First-principles data

PBEsol+DMFT predicts that a neutral He interstitial in TlMnAlF6 (space group P312) (27-atom cell) has a highest long-lived on-site d-electron moment in the paramagnetic (PM) phase of 4.920 μB and a largest equal-time local magnetic moment of any d shell of 4.928 μB. PBEsol+DMFT gives MnFeGe (space group Pnma, no. 62) a highest long-lived on-site d-electron moment in the paramagnetic (PM) phase of 2.939 μB and a largest equal-time local magnetic moment of any d shell of 3.225 μB. PBEsol+DMFT gives Co5Cu (space group Pm, no. 6) a highest long-lived on-site d-electron moment in the paramagnetic (PM) phase of 0.957 μB, a largest equal-time local magnetic moment of any d shell of 1.645 μB and a ratio of the quasiparticle effective mass to the band mass of 2.396. PBEsol+DMFT predicts that CoMn (space group Pm-3m, no. 221) has a highest long-lived on-site d-electron moment in the paramagnetic (PM) phase of 3.245 μB and a largest equal-time local magnetic moment of any d shell of 3.475 μB. PBEsol+DMFT gives a Sb dopant on a Cr site in WCrMn4 (space group F-43m, no. 216) (1 in 4) a highest long-lived on-site d-electron moment in the paramagnetic (PM) phase of 0.844 μB and a largest equal-time local magnetic moment of any d shell of 2.262 μB. PBEsol+DMFT predicts that a Zn dopant on a Ni site in Pt5NiP (space group P4/mmm, no. 123) (1 in 4) has a highest long-lived on-site d-electron moment in the paramagnetic (PM) phase of 0.604 μB and a largest equal-time local magnetic moment of any d shell of 1.070 μB. PBEsol+DMFT gives BaLa2FeS5 (space group I4/mcm, no. 140) a highest long-lived on-site d-electron moment in the paramagnetic (PM) phase of 3.668 μB and a largest equal-time local magnetic moment of any d shell of 3.725 μB. PBEsol+DMFT gives a slab model of the (0001) surface of Ir4Co (about 11 Å thick ({111} on the underlying cubic axes), with Rh for the outermost Ir) a highest long-lived on-site d-electron moment in the paramagnetic (PM) phase of 0.683 μB, a largest equal-time local magnetic moment of any d shell of 1.598 μB and a ratio of the quasiparticle effective mass to the band mass of 1.451. PBEsol+DMFT gives L12 Ni3Fe a highest long-lived on-site d-electron moment in the paramagnetic (PM) phase of 2.568 μB and a largest equal-time local magnetic moment of any d shell of 2.777 μB. PBEsol+DMFT gives Co3Si (space group P63/mmc, no. 194) a highest long-lived on-site d-electron moment in the paramagnetic (PM) phase of 0.274 μB and a largest equal-time local magnetic moment of any d shell of 1.435 μB. PBEsol+DMFT gives the (110) surface of FePt4Pd4 (space group I4/mmm) (11.6 Å film) a highest long-lived on-site d-electron moment in the paramagnetic (PM) phase of 2.957 μB and a largest equal-time local magnetic moment of any d shell of 3.083 μB. PBEsol+DMFT predicts that Pb2ZrNbO6 (space group R3m, no. 160) has a highest long-lived on-site d-electron moment in the paramagnetic (PM) phase of 0.375 μB and a largest equal-time local magnetic moment of any d shell of 1.469 μB. PBEsol+DMFT gives Rh6CoPt2 (space group C2/m, no. 12) a highest long-lived on-site d-electron moment in the paramagnetic (PM) phase of 1.226 μB, a largest equal-time local magnetic moment of any d shell of 1.819 μB and a ratio of the quasiparticle effective mass to the band mass of 1.622. PBEsol+DMFT gives NiSe (space group P42/mnm, no. 136) a highest long-lived on-site d-electron moment in the paramagnetic (PM) phase of 0.120 μB, a largest equal-time local magnetic moment of any d shell of 1.078 μB and a ratio of the quasiparticle effective mass to the band mass of 1.418. PBEsol+DMFT gives Au substituting for Ni in HfPt2Ni (space group P4/mmm) (25% Au) a highest long-lived on-site d-electron moment in the paramagnetic (PM) phase of 0.072 μB and a largest equal-time local magnetic moment of any d shell of 1.011 μB. PBEsol+DMFT gives inverse perovskite Ti3InN a highest long-lived on-site d-electron moment in the paramagnetic (PM) phase of 0.276 μB and a largest equal-time local magnetic moment of any d shell of 1.615 μB.